First-principles data

Formula  Symmetry  System  Functional  Result
PdNi6Cu2Sn3  P-3m1  -4.5% biaxial strain in the (0001) plane  DFT (PBEsol)  lattice parameter a 4.003 Å; unit cell dimension c 10.77 Å; crystallographic density Dx 10.46 g/cc; average nearest-neighbor distance 2.450 Å; min. Cu–1NN distance 2.431 Å; maximum first-shell bond length around copper 2.723 Å
GeSiO4  P21  -1.5% (001) biaxial strain, out-of-plane dimension fixed  DFT (PBEsol)  average nearest-neighbor distance 1.665 Å; min. Ge–1NN distance 1.744 Å; maximum first-shell bond length around germanium 1.756 Å
YScInN3  P3m1  -  DFT (PBE)  electron effective mass m* 0.48 m₀
TiMo2SnSe8  C2/m  -2% uniaxial strain along [001]  PET-MAD-S 1.6 (machine-learned potential)  mean atomic volume 23.3 Å3/atom
CoPd2Pt  P2/m  -  DFT (PBEsol)  N(E) within ~0.2 eV of EF 1.354 states/eV per atom; average Fermi velocity 2.762 10⁵ m/s; spin polarization ratio near the Fermi energy -56.93 %; maximum site-projected spin moment 2.018 Bohr magnetons; orientationally averaged unscreened plasma frequency 6.051 eV; ⟨ρλ⟩ (orientational average) 6.131 10⁻¹⁶ Ω m²
CdSnTe3  R3m  +3% uniaxial deformation along [1-100]  DFT (PBE)  lattice parameter a 4.481 Å; unit cell dimension c 27.45 Å; crystallographic density Dx 6.543 g/cc; average nearest-neighbor distance 3.004 Å; min. Cd–1NN distance 2.924 Å; maximum first-shell bond length around cadmium 3.230 Å
Sr2HfGeO6  Fm-3m  -  revPBE  E_form -2.65 eV per atom
Ti2RuNiSi2  R-3m  -  PET-OMat-S (machine-learned potential)  mean atomic volume 15.5 Å3/atom